Simulation summary

Crystal; Space group; Case; Theory; Remark; Result
Al1 As4 In7 P4; Pm; -; PET-MAD-S 1.6 (machine-learned potential); -; bulk modulus K 62 GPa
Ga1 Y3 Zn2; P3̄m1; -; PET-MAD-S 1.6 (machine-learned potential); without LO-TO splitting; top zone-centre optical mode 166 cm-1
Cd4 Ge1 P7 Sr6; C2/m; dopants close together; HSE06; -; "computed largest energy gap near the Fermi level 0.267 eV; computed ε(lowest unoccupied) − ε(highest occupied) 0.267 eV"
Al4 As2 B1 P1 Sb2; Pm; -; r2SCAN; -; E_f -0.23 eV per atom